{"compound": "α-cristobalite SiO2(101) slab bearing 4.9 single silanols (≡Si-OH) per square nanometer of surface", "system": "band of the umbrella of CH3 bonded to Si (3 modes per cell) at the reacting site before the step O-SiMe3* + ZrCp(NMe2)3 → O-Zr(C5H5)(NMe2)2* + SiMe3(NMe2) (earlier: SiMe3(NMe2) binds at O-H and loses NMe2 as HNMe2), 1.6 nm² cell", "method": "GGA-PBEsol", "remark": "such values missed their lab check in r2SCAN+rVV10", "intensity-weighted harmonic frequency ΣI_iω_i/ΣI_i [cm^-1]": 1216}